Cd4MnS5 in R3m was studied in LDA+U, where its net magnetization equals 0.50 μ_B/atom. Within DFT (PBEsol), MoAs2 in Pa-3 is found to have a net magnetization of 0.67 μ_B/atom.